Calculated properties

epsilon-ZrH2 (I4/mmm) was studied in r2SCAN, where its bulk modulus equals 138 GPa. In the lab, it shows a bulk modulus of 125 GPa.